We ran PBEsol on ZrSe2 [I41/amd] and found that its density of states within about 0.2 eV of the Fermi energy is 0.118 states/eV per atom and its relative total energy (P21/c phase taken as zero) is 77.43 meV atom⁻¹.

When LaAg2 [P6/mmm] (on the lattice of LaZn2) is calculated with LDA, the density of states within about 0.2 eV of the Fermi energy is 0.795 states/eV per atom and the average Fermi velocity is 4.305 10⁵ m/s.